Formula & Case & Method & Remark & Result \\
\hline
interstitial hydrogen close to the interface of a-Al2O3 on 1L MoS2 & 0.4 Å from interface 2 on the monolayer MoS2 side, q = +1: bonded to 1 O, q = -1: bonded to 1 Al & HSE06+D3(BJ) & one site in one model; a metastable level; not converged with the cell's size; its depth differs with its charge; this method missed its lab check & trap energy above the valence band of 1L MoS2, 0/-1 transition 0.49 eV; (0/-1) transition level below the conduction band minimum of monolayer MoS2 1.63 eV; 0/-1 trap level above the valence band edge of amorphous Al2O3 1.61 eV; E_c − E(0/-1), amorphous Al2O3 3.82 eV \\
an S vacancy with added H near the interface of amorphous SiO2 on monolayer MoS2 & 1.5 Å into the monolayer MoS2 from interface 1 & r²SCAN+rVV10 & one site in one model; the same calculation in HSE06 missed its lab check & trap energy above the valence band of 1L MoS2, +1/0 transition 0.47 eV; trap energy above the valence band of 1L MoS2, 0/-1 transition 1.24 eV \\